Simulation summary

## PdTiMoS6 in Cm, sheet, 3 layers
DFT (LDA) results
N(E) within ~0.2 eV of EF: 0.232 states/eV per atom